DFT results

DFT (PBEsol) predicts that a neutral Zn monovacancy (site 2 of 3) in Zn<sub>3</sub>CdMgO<sub>5</sub> (space group Cm, No. 8) (30 atoms per supercell, pure elements as reference) has a formation energy of 5.86 eV. DFT (r2SCAN) predicts that a (001)-oriented CoMo<sub>5</sub>Nb<sub>6</sub> surface (space group Immm, No. 71) (20.2 Å thick film) has an E<sub>vac</sub> − E<sub>F</sub> of 4.59 eV. DFT (LDA) predicts that As substituting for N in RbVN2 (space group Fd-3m) (1 in 16) (remark: doubtful: it includes the strain energy of another functional's geometry) has a substitution energy E<sub>sub</sub> of 2.50 eV. hybrid DFT (HSE06) gives SrBa<sub>5</sub>O<sub>6</sub> (space group C2/m, No. 12) a harmonic mean of the directional hole effective masses of 0.980 m_0. DFT (PBEsol) predicts that In-site Ga (11-fold site) in In<sub>3</sub>Y<sub>2</sub> (space group Fdd2, No. 43) (1/18 substitution) has a substitution energy E<sub>sub</sub> of -0.11 eV. optB88-vdW gives Ti-site Pt in L12 Ir<sub>3</sub>Ti (space group Pm-3m, No. 221) (1/8 substitution) an average DOS within approximately ±0.4 eV of the Fermi level of 0.770 states/eV per atom. hybrid DFT (HSE06) gives Rb2PdO2 (space group Cmc21) a cell parameter a of 3.182 Å, a b of 11.44 Å, a lattice parameter c of 10.13 Å, a D<sub>calc</sub> of 5.570 g cm⁻³, an average nearest-neighbour interatomic distance of 2.345 Å and a min. internuclear distance of 2.060 Å. sX-LDA gives ScLiI<sub>4</sub> (space group C2/m, No. 12) (remark: doubtful) a harmonic mean of the directional hole effective masses of 0.962 m_0. HISS gives a (100)-oriented Ag<sub>2</sub>Pt surface (space group P2/m, No. 10) (13.8 Å thick film) a calculated band gap E<sub>g</sub> of 0.00 eV. DFT (LDA) gives a 2D form of V<sub>2</sub>CS<sub>2</sub> (space group P-3m1, No. 164) (1 ML) a cleavage energy E<sub>cl</sub> of 0.28 J/m². GFN1-xTB (tight binding) predicts that Ge-site As in ordered Ge<sub>0.125</sub>Si<sub>0.875</sub> (space group R-3m, No. 166) (25% As doping, in-plane biaxial strain of +0.8%, (0001) orientation (pseudocubic {111})) has an average DOS within approximately ±0.4 eV of the Fermi level of 0.698 states/eV per atom. DFT (PBEsol) gives AuAg<sub>3</sub> (space group Pmmn, No. 59) an average DOS within approximately ±0.4 eV of the Fermi level of 0.276 states/eV per atom. MACE-MPA-0+D3(BJ) (machine-learned potential) predicts that a 2D form of ThCaI<sub>6</sub> (space group C2/m, No. 12) (1 ML) has a formation energy of -1.62 eV per atom. hybrid DFT (HSE06) predicts that Sn-site Sb in SnPtRuSc (space group I-4m2, No. 119) (1/8 substitution) has an average DOS within approximately ±0.4 eV of the Fermi level of 0.224 states/eV per atom. hybrid DFT (HSE06) predicts that As-site Si (site 2 of 3) in CuPt<sub>3</sub>Ca<sub>2</sub>As<sub>4</sub> (space group C222, No. 21) (1/12 substitution) has a substitution energy E<sub>sub</sub> of -0.41 eV. MACE-MPA-0 (machine-learned potential) gives a (110)-oriented Ru<sub>4</sub>Y<sub>5</sub>Ca surface (space group P4/mmm, No. 123) (9.6 Å thick film) a specific surface energy of 1.05 J/m². DFT (PBEsol) predicts that C-site P (site 5 of 5) in Si<sub>6</sub>C<sub>5</sub>Ge (space group Pm, No. 6) (doped with 5% phosphorus) has an average DOS within approximately ±0.4 eV of the Fermi level of 0.113 states/eV per atom. PET-OMat-S (machine-learned potential) gives Au<sub>2</sub>Pd<sub>5</sub>Sb (space group I4/mmm, No. 139) a formation energy of -0.28 eV per atom. DFT (PBEsol) gives the (110) surface of MgInSnBi (space group P4mm) (12.2 Å film) a calculated band gap E<sub>g</sub> of 0.00 eV. DFT (r2SCAN) predicts that Pd substituting for Cu (site 2 of 2) in Cu3Al (space group I4/mmm) (6.67% Pd) has a cell parameter a of 3.685 Å, a lattice parameter c of 7.218 Å, a mean distance between the dopant and its 12 nearest neighbours of 2.616 Å and a volume change per atom of 1.685 %. DFT (r2SCAN) predicts that W<sub>3</sub>MoSr<sub>2</sub>S<sub>12</sub> (space group C2, No. 5) has a volume per atom of 23.8 Å³/atom. DFT (PBEsol) predicts that a (110)-oriented film of GaCoSc<sub>2</sub> (approximately 9 Å thick, with Al on the outermost Ga sites) has an average nearest-neighbour interatomic distance of 2.533 Å, an out-of-plane distance between the outermost atoms of 7.294 Å and a d<sub>NN</sub> between a substituted site and the rest of the film of 2.754 Å. vdW-DF3-opt2 gives InZr<sub>3</sub> (space group P6<sub>3</sub>/mmc, No. 194) an average DOS within approximately ±0.2 eV of the Fermi level of 0.994 states/eV per atom. PET-OMat-S (machine-learned potential) predicts that Sn<sub>4</sub>InAlMn<sub>6</sub>Zr (space group P-6m2, No. 187) has a C<sub>44</sub> of 55.33 GPa, an ω<sub>max</sub>(Γ) of the simulation cell of 324.3 cm⁻¹, a mixing enthalpy with respect to P-6m2 ZrMn<sub>6</sub>AlSn<sub>5</sub> and P-6m2 ZrMn<sub>6</sub>AlIn<sub>5</sub> of -9.329 meV/atom, a ν<sub>VRH</sub> of 0.191, an isotropic aggregate V<sub>P</sub> of 4.692 km s⁻¹ and a transverse sound velocity v<sub>t</sub> of the polycrystalline aggregate of 2.901 km s⁻¹.